Computed values

compound  system  theory  remark  result
bare Si(100) showing the p(2×2) buckled-dimer structure  reaction MoCl5 → MoCl4* + Cl* (dissociative adsorption), 1.18 nm² cell  RPBE//r²SCAN+rVV10  not checked against measurements; an electron probably moves on adsorption; the surface has already gained unpaired spins  ΔE$_{ads}$ before reaction (negative if bound) -2.30 eV
Ge(111) surface with Cl termination  reaction GeH4(g) + Cl* → H* + GeH3Cl(g) (exchange with a surface group; the two bonds swap partners) at a surface Ge atom, 1.25 nm² cell  HSE06-D3(BJ)//r²SCAN+rVV10 with a CCSD(T) cluster correction  not checked against measurements  ΔE$_{ads}$ before reaction (negative if bound) -0.18 eV; reaction energy from separated reactants to separated products 0.01 eV; product-complex energy relative to the separated reactants (products adsorbed, not yet desorbed) -0.31 eV; desorption energy E$_{des}$ (gaseous product) 0.32 eV
alpha-cristobalite SiO$_2$ (101) surface, single silanol coverage 4.9 /nm²  reaction O-InMe2* + NH3 → O-InMe(NH2)* + CH4 (co-reactant's ligand exchange; following O-H* + InMe3 → O-InMe2* + CH4; the grafted In is bonded to one O and one OH of the surface), 1.63 nm² cell  HSE06-D3(BJ)//r²SCAN+rVV10  not checked against measurements  ΔE$_{ads}$ before reaction (negative if bound) -0.88 eV; reaction energy from separated reactants to separated products -0.60 eV; ΔE$_{rxn}$ from the separated reactants to the separated products, at the most favourable site found -0.64 eV; product-complex energy relative to the separated reactants (products adsorbed, not yet desorbed) -0.77 eV; desorption energy E$_{des}$ (gaseous product) 0.17 eV
clean silicon (001) 2×1 surface with one antimony atom just beneath the site  reaction SiH2Cl2(g) → SiHCl2* + H* (dissociative adsorption) at the two atoms of one dimer (bare Si and bare Si), 2.36 nm² cell  rev-vdW-DF2//r²SCAN+rVV10  not checked against measurements  ΔE$_{ads}$ before reaction (negative if bound) -0.30 eV; energy of reaction, from isolated reactants to product -1.91 eV
AlN(000$\bar{1}$)-(2×2)-Al_ad, clean surface  reaction H2(g) → H* + H* (dissociative adsorption; H goes to the Al adatom and H to the N rest atom) at an adatom and the nearest rest atom (bare Al and bare N), 1.00 nm² cell  RPBE//r²SCAN+rVV10  not checked against measurements  ΔE$_{ads}$ before reaction (negative if bound) -0.04 eV; energy of reaction, from isolated reactants to product -2.34 eV
NH$_2$/NH-terminated β-Si$_3$N$_4$(0001) (6.0 and 6.0 nm⁻², respectively)  reaction N-SiH2(NEt2)* + N → N-SiH2(NEtCHMe)* + NH (hydrogen abstraction by a radical; following N-H* + SiH2(NEt2)2 → N-SiH2(NEt2)* + HNEt2; the grafted Si is bonded to one NH of the surface), 1.50 nm² cell  rev-vdW-DF2//r²SCAN+rVV10  not checked against measurements; no other adsorption site was searched  pre-reaction adsorption energy (negative = energetically favorable) -0.06 eV
adsorbate-free GaAs(110)  reaction HfCl4 → HfCl3* + Cl* (dissociative adsorption), 1.35 nm² cell  ωB97M-V//r²SCAN+rVV10  not checked against measurements  ΔE$_{ads}$ before reaction (negative if bound) -1.28 eV; energy of reaction, from isolated reactants to product -0.90 eV
H/Si$_{0.5}$Ge$_{0.5}$(100)-(2×1) at a coverage of one H on each dimer atom  etch step (*Ge)(*Si)SiF2 + HF(g) → (*Ge)SiF3 + *SiH (HF breaking the Si-Si back bond; once the site has reacted with 1 HF), at the Si that starts bonded to F at 1.60, F at 1.61, Si at 2.35 and Ge at 2.39 Å, whose 2.35 Å bond breaks, 1.22 nm² cell  RPBE//r²SCAN+rVV10  not checked against measurements; one random arrangement of the alloy  energy of adsorption before reaction (negative = favourable) 0.01 eV; ΔE$_{rxn}$ from isolated reactants to product -0.81 eV
H-precovered 4H-SiC(000$\bar{1}$) surface with bilayer steps, bare only where the reaction needs open sites  reaction Al(CH3)3(g) → Al(CH3)2* + CH3* (dissociative adsorption) at two neighbouring atoms of a step's edge (bare Si and bare Si), 2.62 nm² cell  rev-vdW-DF2//r²SCAN+rVV10  not checked against measurements; a structure isn't fully relaxed; its electronic state is in doubt  ΔE$_{ads}$ before reaction (negative if bound) -1.57 eV; energy of reaction, from isolated reactants to product -2.92 eV
W(110) at zero adsorbate coverage  etch step O2(g) → 2 O (each on 3 W) (O2 breaking its O-O bond), 1.13 nm² cell  RPBE//r²SCAN+rVV10  not checked against measurements  adsorption energy of the reactant in the initial state, negative when bound -1.14 eV; reaction energy referenced to the separated reactants -7.54 eV
hydroxylated monoclinic ZrO2(001), with 7.5 bridging OH per nm²  reaction O-H* + Zr(NMe2)4 → O-Zr(NMe2)3* + HNMe2 (first ligand exchange), 1.07 nm² cell  RPBE//r²SCAN+rVV10  not checked against measurements; crowded by its periodic images  ΔE$_{ads}$ before reaction (negative if bound) 1.60 eV
hydroxylated α-Al2O3(0001), with 15.3 bridging OH per nm²  reaction O-H* + Zr(NEtMe)4 → O-Zr(NEtMe)3* + HNEtMe (first ligand exchange), 1.37 nm² cell  rev-vdW-DF2//r²SCAN+rVV10  not checked against measurements  ΔE$_{ads}$ before reaction (negative if bound) -1.13 eV; ΔE$_{rxn}$ from the separated reactants to the separated products, at the most favourable site found -1.95 eV; product-complex energy relative to the separated reactants (products adsorbed, not yet desorbed) -0.73 eV
F-covered amorphous HfO$_2$ (6.7 F atoms/nm²)  ligand transfer F* + Ga(NMe2)3 → NMe2* + GaF(NMe2)2, which hands NMe2 to a top Hf atom (originally bonded to 5 F and 1 O), 1.19 nm² cell  ωB97M-V//r²SCAN+rVV10  not checked against measurements; one patch of a glass that a learned potential made; the surface is metastable, as it has a lower form  adsorption energy of the reactant in the initial state, negative when bound -2.56 eV; final-state energy before desorption, relative to the separated reactants -1.09 eV; reaction energy from the separated reactants to the separated products, in the surface's lowest form found 0.02 eV